1. an interstitial O2 molecule in amorphous InGaZnO4 of low density (5.53 g/cm³), at a site beside a void where it rests at charge 0 as a triplet O2 molecule, with O bonded to no metal, and O bonded to no metal: HSE (remark: a learned potential made the glass; not checked against measurements, and a related check on crystals missed; one site in one model; includes a lasting rearrangement of the glass) transition level below conduction band (0/-2) 0.01 eV, transition level below conduction band (0/-1) 0.01 eV, transition level below conduction band (-1/-2) 0.01 eV